First-principles data

r²SCAN+rVV10 shifted to the HSE06 gap run on triclinic C₁₃H₁₂Br₂N₄OZn [P1̄] finished: calculated absorption onset relative to the band gap = 0.06 eV, direct absorption edge (α = 10 μm⁻¹) = 2.51 eV, direct optical absorption coefficient α at λ = 589 nm = 0.00 per μm, η_max of an ideal 0.5 μm thick solar cell (direct transitions only) = 11.3 %
r²SCAN+rVV10 run on rhombohedral CsTbS₂ [R3̄m] finished: electron band mass = 0.47 m0
r²SCAN+rVV10 run on Ca5SnCl12 [C2/m] finished: main component V_zz of the EFG tensor at Sn = 3.93 ×10²¹ V/m², η_Q(Sn) = 0.00
r²SCAN run on La4RuZn [F-43m] finished: avg. Bader vol. (La) = 28.6 Å3, avg. Bader vol. (Ru) = 28.6 Å3, avg. Bader vol. (Zn) = 28.9 Å3
r²SCAN+U run on orthorhombic CuCoMnO₄ [C222₁] finished: absolute value of the nuclear quadrupole coupling constant of manganese = 15.4 MHz, highest-frequency Mn NQR line = 4.08 MHz
HSE run on zircon-type PbThV₂O₈ [I4̄m2] finished: calculated minimum vertical gap between the valence and conduction bands = 3.92 eV, calculated band gap including spin-orbit coupling = 3.37 eV, calculated smallest same-k valence-to-conduction gap with SOC = 3.86 eV
r²SCAN run on orthorhombic Sc₃Rh₂Al₉ [Immm] finished: closest Rh–Al contact distance = 2.53 Å, shortest Al–Al bond length = 2.55 Å, closest Sc–Rh contact distance = 2.94 Å, closest Sc–Al contact distance = 2.98 Å
r²SCAN run on rhombohedral CaNi₂RuGa₄ [R3̄m], recoil-free γ-ray resonance absorption by ruthenium-99 finished: Ru Mössbauer shift δ (w.r.t. Ru metal) = -0.51 mm/s, Ru Mössbauer quadrupole coupling constant e²qQ = -0.14 mm/s, main component V_zz of the EFG tensor at Ru = -1.86 ×10²¹ V/m², η_Q(Ru) = 0.00
r²SCAN+rVV10 run on SrAgBi [P63/mmc] finished: K_0 = 44 GPa
r²SCAN run on Ti5Te [P-62m] finished: DOS(E_F) = 1.03 per eV per atom
r²SCAN run on monoclinic TlAgBe₂Cl₆ [C2/c] finished: mean Bader charge on thallium atoms = 0.79 e, mean Bader charge on silver atoms = 0.64 e, mean Bader charge on beryllium atoms = 1.73 e, mean Bader charge on chlorine atoms = -0.81 e
r²SCAN run on tetragonal Sr₂ZnGa [P4/mmm] finished: resistivity–mean free path product along the worst axis = 18.2 ×10⁻¹⁶ Ω m²
HSE run on trigonal GdFePoO₆ [P3̄1c] finished: calculated E_g = 2.50 eV
r²SCAN run on orthorhombic LaRh₆In₅ [Cmmm] finished: closest Rh–In contact distance = 2.75 Å, closest La–Rh contact distance = 2.91 Å
r²SCAN run on monoclinic Sc₆P₂OS₃ [C2/m] finished: avg. Bader vol. (Sc) = 10.6 Å3, avg. Bader vol. (P) = 25.7 Å3, avg. Bader vol. (O) = 14.8 Å3, avg. Bader vol. (S) = 24.8 Å3
r²SCAN run on cubic FrNa₄Hg₃F₁₂ [Im3̄] finished: volume per atom = 15.1 Å³ per atom
r²SCAN run on orthorhombic AgPtInO₄ [Imma] finished: avg. Bader vol. (Ag) = 21.0 Å3, avg. Bader vol. (Pt) = 13.2 Å3, avg. Bader vol. (In) = 12.4 Å3, avg. Bader vol. (O) = 12.0 Å3
HSE run on triclinic BrCl₃F₄ [P1̄] finished: calculated E_g = 0.00 eV
r²SCAN+rVV10 run on monoclinic K₂PuSbS₄ [P2/m] finished: volume per atom = 26.3 Å³ per atom
r²SCAN+rVV10 run on C32H20Cu2Mo4N4O17 [P-1] finished: rate of change of the band gap with pressure = -39.4 meV/GPa, calculated volumetric deformation potential of the energy gap = 0.73 eV, calculated derivative of the smallest direct gap with respect to ln V = 0.51 eV, bulk modulus = 18.5 GPa
r²SCAN run on trigonal BaCu₃GaS₄ [P3₂21] finished: avg. Bader vol. (Ba) = 25.3 Å3, avg. Bader vol. (Cu) = 13.8 Å3, avg. Bader vol. (Ga) = 12.6 Å3, avg. Bader vol. (S) = 24.8 Å3
r²SCAN run on orthorhombic Zr₃MnB₇ [Cmcm] finished: Drude plasma frequency = 3.00 eV, v_F,rms = 4.10 ×10⁵ m/s, bulk resistivity × electron mean free path = 23.6 ×10⁻¹⁶ Ω m², smallest intraband plasma frequency = 2.76 eV, maximum plasma frequency = 3.31 eV, figure of merit ρλ along the optimal transport axis = 20.1 ×10⁻¹⁶ Ω m²
HSE run on orthorhombic Cd₃SeS₂ [Fdd2] finished: calculated E_g = 1.89 eV
r²SCAN run on VMoCr2 [P4/mmm] finished: η_Q(Cr) = 0.55, absolute value of the nuclear quadrupole coupling constant of chromium = 0.442 MHz, highest-frequency Cr NQR line = 0.232 MHz